DFT results

Sc4Se4S [I4/m] by r2SCAN → elastic shear modulus 49 GPa, modulus of elasticity 121 GPa
Nb7O40ReRhTa7 [Cm] by r2SCANh → V/N 17.6 Å³/atom
CuGa2Ge4O12 [C2] by r2SCAN+U+rVV10 → calculated direct band gap 2.65 eV
GaNaTe2 [C2/c] by r2SCAN+rVV10 → V/N 31.1 Å³/atom
Hf3Zr3Ta2O6N2S8 [P1] by r2SCAN → enthalpy of formation -2.35 eV/atom
Fe4Ni5 [C2/m], (001) facet, slab: large by r2SCAN → E_ads(O) from r2SCAN -0.31 eV
Mg24N24RuTi5 [P1] by r2SCANh → calculated band gap including spin-orbit coupling 1.32 eV, ρ 3.29 g/cm3, E_compound − E_competing phases 60 meV per atom
GeSc [P63/mmc] by r2SCAN → ρ 4.66 g/cm3, E_compound − E_competing phases 74 meV per atom, atomisation energy per atom 4.77 eV/atom, electronic density of states at the Fermi level N(EF) 0.30 per eV per atom
In4Pd25V3 [Fm-3m] by r2SCAN (remark: the magnetic order is undecided) → site magnetic moment (max.) 1.56 μB, saturation magnetisation μ_0M_s 0.14 T, absolute value of the spin polarization at EF 14 %, min(E_non-FM) − EFM 0.0 meV per magnetic atom
Be2TeSe [Cmmm] by r2SCAN+rVV10 → ρ 4.53 g/cm3, E_compound − E_competing phases 94 meV per atom, atomisation energy per atom 3.85 eV/atom
Ca6Mg21Si2 [R3m] by r2SCAN → net magnetization 0.00 μ_B/atom
Ga2S3SeSr [Fddd] by HSE06 → calculated bandgap energy 3.61 eV
BiGaO3 [Pcca] by HSE06 → calculated bandgap energy 3.11 eV
BiIn8 [P-31m] by r2SCAN+rVV10 → V/N 26.6 Å³/atom
Mn7Ni8Al5 [R3m], (11-23) surface by r2SCAN → specific surface energy 1.93 J m-2
Nb6O [Fddd], (013) facet by PBEsol → specific surface energy 2.32 J m-2